Simulation summary

PBEsol+SOC gives a substitutional Si impurity at the Pd site (Si_Pd) (site 1 of 2) in D022 Pd3Nb (doped with 16.7% silicon) a N(E) within ~0.4 eV of E_F of 0.648 states/eV per atom.
r2SCAN predicts that a neutral Al antisite on the Cu site (Al_Cu) in tetragonal Al4CuRh5 (space group P4/mmm) (periodic cell with 40 atoms) has a N(E) within ~0.4 eV of E_F of 0.270 states/eV per atom.
r²SCAN+rVV10 gives cubic GaZnMn2 (space group Fm-3m) a net spin moment of 1.78 Bohr magnetons per atom.
r²SCAN+rVV10 predicts that a sheet of NbSe2IBr (space group P-1) (4 layers) (remark: doubtful) has a hole eff. mass (directional harmonic avg.) of 2.184 mₑ.
HSE06 gives monoclinic ZnPtRu3 (space group C2/c) a calculated E_g of 0.00 eV.
HSE06 predicts that Fe substituting for Ni in CoNi2Cu3Al6 (space group Cmmm) (1 in 4) (remark: doubtful) has an energy of substitution of 1.16 eV.
PBEsol predicts that a substitutional Sc impurity at the Mg site (Sc_Mg) in orthorhombic MgB4 (space group Pnma) (1 in every 8 substituted) has a calculated energy gap between occupied and unoccupied states of 0.000 eV.
PBEsol gives a neutral vacant Co site (Va_Co) (site 2 of 2) in tetragonal PtCo2Ti (space group P42/mmc) (periodic cell with 32 atoms) a mean radial displacement of the defect's first coordination shell (positive outward) of -0.005 Å and a maximum displacement of a host atom from its unrelaxed position of 0.046 Å.
r2SCAN predicts that hexagonal Zr8Sc (10-10) (space group P6/mmm) (7.4 Å thick film) has a mean nearest-neighbor separation of 2.969 Å, an extent of the slab's atomic coordinates along the surface normal of 4.952 Å and a min. internuclear distance of 2.864 Å.
r2SCAN gives a neutral vacant Al site (Va_Al) in tetragonal Al2Pd9Nb (space group P4/mmm) (48-atom supercell, referenced to the pure elements) a formation energy E_f of 3.66 eV.
LDA predicts that a substitutional Ir impurity at the Al site (Ir_Al) in AlTi2C MAX phase (space group P63/mmc) (doped with 12.5% iridium) has a N(E) within ~0.4 eV of E_F of 0.548 states/eV per atom.
HISS gives a neutral vacant Se site (Va_Se) (site 3 of 6) in triclinic ordered In0.875Ga0.125Se0.75S0.25 (space group P1) (periodic cell with 32 atoms) a calculated largest E_g near the Fermi energy of 1.037 eV and a calculated energy gap between occupied and unoccupied states of 1.037 eV.
r2SCAN gives rhombohedral AlZnAg2Sc4 (space group R-3m) a N(E) within ~0.4 eV of E_F of 0.792 states/eV per atom.
HISS gives monoclinic ScLuY2O6 (010) (space group P21/c) (10.9 Å thick film) an electron affinity χ of 1.59 eV.
HSE06 predicts that monoclinic Ni5Ta (space group P2/m) has a calculated E_g of 0.00 eV.
r2SCAN gives rhombohedral BiRh3Mg3 (space group R-3m) a N(E) within ~0.4 eV of E_F of 0.411 states/eV per atom.
HSE06 gives cubic BiNiSe (001) (space group P213) (9.2 Å thick film) a calculated E_g of 0.00 eV.
r2SCAN predicts that a neutral vacant Cu site (Va_Cu) in hexagonal Cu6Y2Ca (space group P6/mmm) (periodic cell with 27 atoms) has a N(E) within ~0.4 eV of E_F of 0.562 states/eV per atom.
r²SCAN+D4 predicts that a substitutional N impurity at the O site (N_O) (site 3 of 4) in monoclinic Ga4BaO7 (space group C2/c) (1 in every 14 substituted) (remark: doubtful: it includes the strain energy of another functional's geometry) has an energy of substitution of 4.84 eV.
r²SCAN+rVV10 gives a substitutional Ge impurity at the In site (Ge_In) (site 1 of 2) in bixbyite In2O3 (space group Ia-3) (1 in every 16 substituted) (remark: doubtful) an energy of substitution of 1.00 eV.
r2SCAN gives a neutral vacant Ta site (Va_Ta) (site 2 of 2) in orthorhombic MoWTaP3 (space group Pmm2) (periodic cell with 48 atoms) a N(E) within ~0.4 eV of E_F of 0.370 states/eV per atom.
MGGAC predicts that orthorhombic InAlMgTe4 (space group Ama2) has a hole eff. mass (directional harmonic avg.) of 0.542 mₑ.
vdW-DF gives the (100) surface of CaNi2In2 (space group I4/mmm) (6.5 Å film) (remark: doubtful: it includes the strain energy of another functional's geometry) a specific surface energy of 0.83 J m⁻².
r2SCAN predicts that a neutral vacant Al site (Va_Al) (next to 3 Ag and 9 Al) in monoclinic Al5Ag3 (space group P2/m) (periodic cell with 32 atoms) has a mean radial displacement of the defect's first coordination shell (positive outward) of -0.026 Å and a maximum displacement of a host atom from its unrelaxed position of 0.065 Å.